Computed values

DFT (LDA) run on CuAu-ordered AlGaAs2 (space group P-4m2) finished: computed band gap = 0.7 eV
DFT (PBE) run on TiNF (titanium nitride fluoride) (space group F-43m) finished: computed band gap = 1.6 eV
DFT (LDA) run on RhPt2Pd2Au3 (space group P2/m), (001) biaxial strain, ε_∥ = -3%, ε_⊥ = 0 finished: computed band gap = 0.0 eV
HSE06@PBE run on LuAgPF (space group R3m) finished: computed band gap = 1.2 eV